First-principles data

Q: What does an optimally tuned hybrid (PBE-based, with a spin-orbit correction) give for Mg3MoN4 (Pmn21)?
A: The calculated Eg,dir − Eg,fund (OT hybrid functional) is 0.07 eV.

Task: estimate the PBEsol result for Ti2Si (I4/mmm).
Answer: mean atomic volume 14.9 A^3/atom

Q: What does r2SCAN give for MnAl3 (P63/mmc)?
A: The B0 is 94 GPa.

Task: estimate the r2SCAN+rVV10 result for a (104)-oriented surface of Zr₄AuIn₃ (P4/mmm).
Answer: work function Φ 4.22 eV

Task: estimate the r2SCAN result for Al2CO (R-3m).
Answer: low-frequency dielectric constant 14.5

Q: What does r2SCAN give for a (102̄)-oriented surface of CaFeF₅ (P2₁/c)?
A: The specific surface energy is 0.46 J/m2.

Q: What does Boltzmann equation in the hybrid HSE06 give for chalcopyrite CdSiAs₂ (temperature: 300)?
A: The HSE06-BTE ⟨κl⟩ at 300 K is 8.44 W/m·K, the smallest eigenvalue of κ_lat (HSE06, phonon BTE, T = 300 K) is 7.84 W/m·K, the anisotropy factor κ_lat(max)/κ_lat(min) at T = 300 K from the BTE with the HSE06 hybrid functional is 1.11 and the HSE06-BTE average phonon linewidth normalized by frequency at 300 K is 0.93 %.

Task: estimate the r2SCAN result for Li₅Ag (C2/m).
Answer: magnetic moment per atom 0.00 μ_B/atom

Task: estimate the r2SCAN result for Zn5Te4Se (I-4).
Answer: magnetic moment per atom 0.00 μ_B/atom

Task: estimate the r2SCAN+rVV10 result for MgAl₂GeN₄ (I4̄2m).
Answer: formation energy from the elements -1.20 eV/atom

Task: estimate the r2SCAN+U result for RbK₂GdV₂O₈ (P3̄m1).
Answer: shear elastic modulus 28 GPa and Young's modulus of elasticity 71 GPa

Task: estimate the full matrix elements in PBEsol, on HSE06's bands result for ordered In₀.₅Al₀.₅N (Pmc2₁).
Answer: μe from full e–ph matrix elements 800 cm2/V·s

Task: estimate the r2SCAN+rVV10 result for a (121)-oriented surface of Ba₂Bi₃ (Immm).
Answer: work function Φ 3.25 eV

Q: What does r2SCAN give for a (115)-oriented surface of NbWMo (Fmm2)?
A: The specific surface energy is 3.17 J/m2.

Q: What does HSE06 give for Ag₂HgGeSeS₃ (Cm)?
A: The calculated minimum direct band gap is 1.10 eV.

Task: estimate the r2SCAN+rVV10 result for Ca₄SbBr₅ (Cmmm).
Answer: calculated band gap 1.91 eV

Task: estimate the r2SCAN result for a (110)-oriented surface of Bi₄O₇ (P1̄).
Answer: specific surface energy 0.46 J/m2

Task: estimate the r2SCAN result for AlZr4N3 (P63/mmc).
Answer: shear elastic modulus 123 GPa and Young's modulus of elasticity 303 GPa

Q: What does Boltzmann equation in r2SCAN give for Ca5CdO6 (C2/m) (temperature: 300)?
A: The mean κ_lat at T = 300 K obtained by solving the phonon Boltzmann equation with r2SCAN force constants is 8.29 W/m·K, the κ_lat along the lowest-conductivity axis (T = 300 K, r²SCAN) is 7.40 W/m·K, the max/min LTC anisotropy at 300 K (DFT-r2SCAN + BTE) is 1.31 and the average frequency-normalised phonon linewidth at 300 K (Boltzmann transport, r2SCAN) is 1.87 %.

Task: estimate the r2SCAN result for NbMoB₂ (Amm2).
Answer: B0 297 GPa

Q: What does r2SCAN+rVV10 give for a (100)-oriented surface of ordered Mg₀.₅Zn₀.₅SiP₂ (I4̄)?
A: The specific surface energy is 1.21 J/m2.

Task: estimate the r2SCAN result for V₆Cr₅Ru (Immm).
Answer: B0 150 GPa

When As2Se3 (amorphous) is measured, the shear modulus is 7 GPa (solid-like (unrelaxed) modulus of the glass). When As2Se3 (amorphous, glass) is measured, the Young's modulus is 18.3 GPa.
Task: estimate the r2SCAN+rVV10 result for monoclinic As₂Se₃.
Answer: shear elastic modulus 13 GPa and Young's modulus of elasticity 33 GPa

Task: estimate the r2SCAN+U result for MgNiP₂O₇ (C2).
Answer: mass density 3.66 g/cm3 and decomposition energy (negative if stable) 7 meV/atom

Q: What does the bands' velocities (r2SCAN, with PBEsol's spin-orbit correction) give for Cu2GeTe2Se (Imm2)?
A: The r2SCAN plasma energy including any spin-orbit correction is 1.53 eV.

Task: estimate the r2SCAN result for Hf₂ON (R3̄m) (element: N, hole: whole).
Answer: energy of the first peak relative to the first inflection point 1.7 eV

Task: estimate the the Boltzmann equation for a metal (on r2SCAN's electron-phonon coupling, with PBEsol's spin-orbit correction) result for ZrSn₂ (Fddd).
Answer: conduction-electron mean free path at 300 K calculated with r2SCAN plus any correction for spin-orbit interaction 12.4 nm, phonon-limited electrical resistivity at 300 K 16.23 μΩ-cm, r2SCAN square-wire resistivity ρ (w = 8 nm, T = 300 K, any SOC correction included) 34.2 μΩ-cm, electron transport relaxation time τtr at 300 K (Drude model, r2SCAN, incl. any SOC correction) 14.1 fs, resistivity anisotropy ρ_max/ρ_min (r2SCAN, with any spin-orbit correction) 1.20 and ρph(300 K) along the best-conducting direction (r2SCAN, SOC-corrected where applicable) 15.02 μΩ-cm

Q: What does r2SCAN give for Hf₃CuN (Cmcm)?
A: The phonon MFP at 50% of cumulative κL at 300 K from the Boltzmann transport equation with r2SCAN is 40.6 nm and the Γ_4ph/Γ_total of heat-carrying phonons at 300 K (r2SCAN, BTE) is 5.0 %.

Task: estimate the r2SCAN result for TiNb2C2 (P-3m1).
Answer: formation energy from the elements -0.69 eV/atom

Q: What does r2SCAN0, of the electrons alone, at long wavelengths give for AlTaO₄ (C2/m)?
A: The birefringence Δn is 0.069 and the index of refraction is 1.838.

Q: What does strained cells' levels (r2SCAN, without spin-orbit coupling) give for Cd4BeS5 (I-4)?
A: The hole deformation potential is 1.2 eV.

Q: What does r2SCAN give for ordered Sr₀.₂₅Ca₀.₇₅O (R3̄m)?
A: The magnetic moment per atom is 0.00 μ_B/atom.